{"formula": "hydroxylated α-Al2O3 (0001) facet with bridge-bonded OH at a surface concentration of 15.3/nm²", "case": "surface O atom (bonded to 2 Al, and to Al of the adsorbate; accepting an H bond from O; level with the adsorbate-free surface's top heavy atom) beside the adsorbed product of the step O-AlMe2* + H2O2 → O-AlMe(OMe)* + H2O (earlier: AlMe3 monomer binds at O-H and loses Me as CH4), surface coverage 0.73 nm⁻²", "xc": "r2SCAN+rVV10", "remark": "the product may have lower forms", "min. O-Al bond distance [Å]": 1.80, "longest O-Al bond distance [Å]": 1.89, "length of the O-Al bond to the adsorbed species [Å]": 1.77, "r(H···A) as hydrogen-bond acceptor from O–H [Å]": 2.26}
{"formula": "monoclinic HfO2", "sg": "P21/c", "case": "N on O's site next to Ta on Hf's site, on the O site with 3 Hf neighbours at a mean 2.08 Å, net spin 1 μB at charge +3 and 0 μB at charge +2, in a metastable form at charge +2", "xc": "HSE06 hybrid DFT", "remark": "one charge is never the lowest (negative U); the pair isn't bound at some charges; such values missed their lab check", "ΔE_rel at q = +3, initial geometry q = +2 [eV]": 1.30, "Huang–Rhys factor for lattice relaxation after the charge-state change +2 → +3, evaluated in charge state +3": 35, "effective phonon energy at charge +3, +3/+2 configuration coordinate [meV]": 32, "ΔE_rel at q = +2, initial geometry q = +3 [eV]": 1.29, "Huang–Rhys factor for lattice relaxation after the charge-state change +3 → +2, evaluated in charge state +2": 35, "effective phonon energy at charge +2, +3/+2 configuration coordinate [meV]": 32}
{"formula": "diamond cubic Si", "sg": "Fd-3m", "case": "Au on Si's site next to interstitial Mn, charge 0, spin 2, about Cs symmetry, nucleus: Si with 4 Si at 2.35 to 2.42 Å and 1 Mn at 2.77 Å, 2.77 Å from the atom with the most spin", "xc": "DD-PBE0 on HSE06 geometries", "remark": "sensitive to the k-mesh", "spin density integrated over the atom's Voronoi cell [electrons]": 0.032}
{"formula": "a-InZnO (In:Zn = 5:1)", "case": "O atom (bonded to 2 In and 1 Zn; 1.75 Å from the defect) at interstitial H (charge +1; as a hydroxyl; nearest metals Zn at 2.4 Å, In at 2.6 Å, Zn at 2.7 Å, In at 2.7 Å and In at 2.8 Å)", "xc": "r2SCAN meta-GGA", "remark": "such values missed their lab check; a learned potential made the glass", "C_Q(¹⁷O) [MHz]": -3.48, "asymmetry ηQ of the quadrupole coupling tensor": 0.84}